DFT results

amorphous Si54Zr25Al21 oxynitride with 51% N
functional: r2SCAN+rVV10
remark: a learned potential made the glass
mean Born charge (Al): 2.86 e
mean Born charge (N): -2.53 e
mean Born charge (O): -2.19 e
mean Born charge (Si): 3.32 e
mean Born charge (Zr): 4.67 e

Hf–La–Al–O–N glass (19.4 at.% Hf, 13.2 at.% La, 6.2 at.% Al, 48.4 at.% O and 12.9 at.% N)
functional: r2SCAN+rVV10
remark: a learned potential made the glass
mean Born charge (Al): 2.77 e
mean Born charge (Hf): 4.59 e
mean Born charge (La): 4.23 e
mean Born charge (N): -3.00 e
mean Born charge (O): -2.53 e

Si–Ca–O–N glass (33.6 at.% Si, 2.5 at.% Ca, 52.4 at.% O and 11.5 at.% N)
functional: r2SCAN+rVV10
remark: a learned potential made the glass
mean Born charge (Ca): 2.31 e
mean Born charge (N): -2.02 e
mean Born charge (O): -1.69 e
mean Born charge (Si): 3.17 e

PSeS glass (atomic ratio P:Se:S = 5:68:27)
functional: r2SCAN+rVV10
remark: a learned potential made the glass
mean Born charge (P): 1.78 e
mean Born charge (S): -0.41 e
mean Born charge (Se): 0.06 e

Al–Sr–O glass (24.9 at.% Al, 18.8 at.% Sr and 56.2 at.% O)
functional: r2SCAN+rVV10
remark: a learned potential made the glass
mean Born charge (Al): 2.48 e
mean Born charge (O): -1.90 e
mean Born charge (Sr): 2.39 e

Zr–Ti–O glass (22 at.% Zr, 11.3 at.% Ti and 66.7 at.% O)
functional: r2SCAN+rVV10
remark: a learned potential made the glass
mean Born charge (O): -2.59 e
mean Born charge (Ti): 4.97 e
mean Born charge (Zr): 5.31 e

Al–Si–O glass (26.4 at.% Al, 11.3 at.% Si and 62.3 at.% O)
functional: r2SCAN+rVV10
remark: a learned potential made the glass
mean Born charge (Al): 2.80 e
mean Born charge (O): -1.76 e
mean Born charge (Si): 3.16 e

Al–Mg–O glass (31.9 at.% Al, 10.1 at.% Mg and 58 at.% O)
functional: r2SCAN+rVV10
remark: a learned potential made the glass
mean Born charge (Al): 2.68 e
mean Born charge (Mg): 2.02 e
mean Born charge (O): -1.82 e

Ta–Ge–Zn–Al–O glass (18.4 at.% Ta, 7.9 at.% Ge, 2.8 at.% Zn, 2.5 at.% Al and 68.4 at.% O)
functional: r2SCAN+rVV10
remark: a learned potential made the glass
mean Born charge (Al): 3.21 e
mean Born charge (Ge): 3.76 e
mean Born charge (O): -2.20 e
mean Born charge (Ta): 5.80 e
mean Born charge (Zn): 2.38 e

Hf–Ba–La–O glass (21.3 at.% Hf, 15.1 at.% Ba, 2.3 at.% La and 61.2 at.% O)
functional: r2SCAN+rVV10
remark: a learned potential made the glass
mean Born charge (Ba): 2.75 e
mean Born charge (Hf): 4.53 e
mean Born charge (La): 4.00 e
mean Born charge (O): -2.41 e

Ti–Si–Nb–O glass (15.1 at.% Ti, 10 at.% Si, 7.1 at.% Nb and 67.8 at.% O)
functional: r2SCAN+rVV10
remark: a learned potential made the glass
mean Born charge (Nb): 5.73 e
mean Born charge (O): -2.27 e
mean Born charge (Si): 4.01 e
mean Born charge (Ti): 4.84 e

Si–Zr–Al–O–N glass (19.9 at.% Si, 8.5 at.% Zr, 7.1 at.% Al, 58 at.% O and 6.4 at.% N)
functional: r2SCAN+rVV10
remark: a learned potential made the glass
mean Born charge (Al): 2.84 e
mean Born charge (N): -2.22 e
mean Born charge (O): -1.92 e
mean Born charge (Si): 3.34 e
mean Born charge (Zr): 4.48 e

AsTeSe glass (atomic ratio As:Te:Se = 19:34:47)
functional: r2SCAN+rVV10
remark: a learned potential made the glass
mean Born charge (As): 1.75 e
mean Born charge (Se): -1.19 e
mean Born charge (Te): 0.65 e

Sn–Ge–O glass (25.7 at.% Sn, 7.7 at.% Ge and 66.7 at.% O)
functional: r2SCAN+rVV10
remark: a learned potential made the glass
mean Born charge (Ge): 3.65 e
mean Born charge (O): -2.02 e
mean Born charge (Sn): 4.14 e

Ti–La–O glass (23.3 at.% Ti, 12 at.% La and 64.7 at.% O)
functional: r2SCAN+rVV10
remark: a learned potential made the glass
mean Born charge (La): 4.41 e
mean Born charge (O): -2.56 e
mean Born charge (Ti): 4.81 e

In–Ge–Sn–O glass (22.2 at.% In, 9.6 at.% Ge, 5.2 at.% Sn and 63 at.% O)
functional: r2SCAN+rVV10
remark: a learned potential made the glass
mean Born charge (Ge): 3.53 e
mean Born charge (In): 3.32 e
mean Born charge (O): -2.04 e
mean Born charge (Sn): 4.02 e

Ta–Hf–Ti–Ge–O glass (9.8 at.% Ta, 8.9 at.% Hf, 6.7 at.% Ti, 6.3 at.% Ge and 68.3 at.% O)
functional: r2SCAN+rVV10
remark: a learned potential made the glass
mean Born charge (Ge): 3.91 e
mean Born charge (Hf): 5.07 e
mean Born charge (O): -2.33 e
mean Born charge (Ta): 5.82 e
mean Born charge (Ti): 4.85 e

Ca–O–Al–Ba–Y–B–Mg glass (16.6 at.% Ca, 55.7 at.% O, 18 at.% Al, 3 at.% Ba, 1.5 at.% Y, 3.2 at.% B and 2 at.% Mg)
functional: r2SCAN+rVV10
remark: a learned potential made the glass
mean Born charge (Al): 2.51 e
mean Born charge (B): 1.98 e
mean Born charge (Ba): 2.62 e
mean Born charge (Ca): 2.32 e
mean Born charge (Mg): 1.94 e
mean Born charge (O): -1.93 e

Si–Ti–Al–O glass (21.7 at.% Si, 8.5 at.% Ti, 3.7 at.% Al and 66 at.% O)
functional: r2SCAN+rVV10
remark: a learned potential made the glass
mean Born charge (Al): 2.81 e
mean Born charge (O): -1.79 e
mean Born charge (Si): 3.43 e
mean Born charge (Ti): 3.94 e

amorphous Bi43Pb37Ba20 oxide
functional: r2SCAN+rVV10
remark: a learned potential made the glass
mean Born charge (Ba): 2.78 e
mean Born charge (Bi): 3.38 e
mean Born charge (O): -2.43 e
mean Born charge (Pb): 2.55 e

In–Ga–Sn–O glass (23.8 at.% In, 10.1 at.% Ga, 5.1 at.% Sn and 61 at.% O)
functional: r2SCAN+rVV10
remark: a learned potential made the glass
mean Born charge (Ga): 3.00 e
mean Born charge (In): 3.28 e
mean Born charge (O): -2.11 e
mean Born charge (Sn): 4.05 e

Si–Y–B–O glass (16.5 at.% Si, 12.8 at.% Y, 7.3 at.% B and 63.3 at.% O)
functional: r2SCAN+rVV10
remark: a learned potential made the glass
mean Born charge (B): 2.25 e
mean Born charge (O): -1.85 e
mean Born charge (Si): 3.29 e
mean Born charge (Y): 3.66 e

Hf–Y–Al–Zr–O glass (17.3 at.% Hf, 9.4 at.% Y, 7.2 at.% Al, 2.2 at.% Zr and 63.9 at.% O)
functional: r2SCAN+rVV10
remark: a learned potential made the glass
mean Born charge (Al): 2.93 e
mean Born charge (Hf): 4.80 e
mean Born charge (O): -2.36 e
mean Born charge (Y): 3.84 e
mean Born charge (Zr): 4.96 e

Si–B–O–N glass (31.2 at.% Si, 3.9 at.% B, 58.4 at.% O and 6.5 at.% N)
functional: r2SCAN+rVV10
remark: a learned potential made the glass; the cells have voids
mean Born charge (B): 2.21 e
mean Born charge (N): -1.92 e
mean Born charge (O): -1.66 e
mean Born charge (Si): 3.21 e

GeTeSe glass (atomic ratio Ge:Te:Se = 18:12:70)
functional: r2SCAN+rVV10
remark: a learned potential made the glass
mean Born charge (Ge): 2.42 e
mean Born charge (Se): -0.75 e
mean Born charge (Te): 0.67 e

SiSe glass (atomic ratio Si:Se = 6:94)
functional: r2SCAN+rVV10
remark: a learned potential made the glass
mean Born charge (Se): -0.15 e
mean Born charge (Si): 2.41 e

In–Ge–W–O glass (17.3 at.% In, 9.8 at.% Ge, 6.8 at.% W and 66 at.% O)
functional: r2SCAN+rVV10
remark: a learned potential made the glass
mean Born charge (Ge): 3.56 e
mean Born charge (In): 3.52 e
mean Born charge (O): -2.01 e
mean Born charge (W): 5.40 e

Si–B–Ca–O–N glass (33.5 at.% Si, 6 at.% B, 3.4 at.% Ca, 12.6 at.% O and 44.5 at.% N)
functional: r2SCAN+rVV10
remark: a learned potential made the glass
mean Born charge (B): 2.07 e
mean Born charge (Ca): 2.47 e
mean Born charge (N): -2.33 e
mean Born charge (O): -1.96 e
mean Born charge (Si): 3.23 e

Si–La–Al–O–N glass (24.4 at.% Si, 11.2 at.% La, 1.9 at.% Al, 50.6 at.% O and 11.9 at.% N)
functional: r2SCAN+rVV10
remark: a learned potential made the glass
mean Born charge (Al): 2.76 e
mean Born charge (La): 3.96 e
mean Born charge (N): -2.31 e
mean Born charge (O): -1.99 e
mean Born charge (Si): 3.21 e

Si–Ca–B–O–N glass (19.9 at.% Si, 11.6 at.% Ca, 8.4 at.% B, 52.3 at.% O and 7.8 at.% N)
functional: r2SCAN+rVV10
remark: a learned potential made the glass
mean Born charge (B): 2.09 e
mean Born charge (Ca): 2.37 e
mean Born charge (N): -2.02 e
mean Born charge (O): -1.75 e
mean Born charge (Si): 3.14 e

amorphous Al54B26Si20 oxide
functional: r2SCAN+rVV10
remark: a learned potential made the glass
mean Born charge (Al): 2.76 e
mean Born charge (B): 2.17 e
mean Born charge (O): -1.68 e
mean Born charge (Si): 3.20 e

GeSeS glass (atomic ratio Ge:Se:S = 23:53:24)
functional: r2SCAN+rVV10
remark: a learned potential made the glass
mean Born charge (Ge): 2.43 e
mean Born charge (S): -1.13 e
mean Born charge (Se): -0.53 e